DFT results

TaNbCo3Al3 (space group P4mm), +2% biaxial strain in the (001) plane | r2SCAN | strain energy per atom 6.208 meV atom⁻¹ | direction-averaged in-plane stress σip (positive for tension) 3.806 GPa
orthorhombic Ag₂Zn₅Al (space group Pbam), +2% biaxial strain in the (010) plane | r2SCAN (remark: doubtful) | strain energy per atom 3.998 meV atom⁻¹
rhombohedral Zr₃TaC₂N₂ (space group R3̄m), +2% biaxial strain in the (0001) plane | PET-OMat-S (machine-learned potential) | strain energy per atom 13.23 meV atom⁻¹ | direction-averaged in-plane stress σip (positive for tension) 8.595 GPa
trigonal InAlB₂P₄ (space group P3m1), -1.5% biaxial strain in the (0001) plane | PET-MAD-S 1.6 (machine-learned potential) | strain energy per atom 4.130 meV atom⁻¹ | direction-averaged in-plane stress σip (positive for tension) -2.628 GPa
monoclinic germanium(IV) fluoride (space group C2/c), +2% biaxial strain in the (010) plane | rVV10 | strain energy per atom 0.845 meV atom⁻¹ | direction-averaged in-plane stress σip (positive for tension) 0.449 GPa
tetragonal CaIrAl₄Si₂ (space group P4/mmm), +2.4% shear strain between [100] and [001] | PET-OMAD-S (machine-learned potential) | strain energy per atom 1.737 meV atom⁻¹ | σ_shear 1.314 GPa
anatase (titania), -3% biaxial strain in the (001) plane, other dimensions held | r2SCAN | strain energy per atom 38.68 meV atom⁻¹ | direction-averaged in-plane stress σip (positive for tension) -18.98 GPa
hexagonal ScPdSn (space group P6̄2m), -2% uniaxial strain along [0001] | PET-OMat-S (machine-learned potential) | strain energy per atom 2.145 meV atom⁻¹ | uniaxial stress (tension positive) -1.779 GPa